Calculated properties

SCAN run on tetragonal SnZrCa2O6 (No. 123) finished: mean electron mass = 0.33 electron masses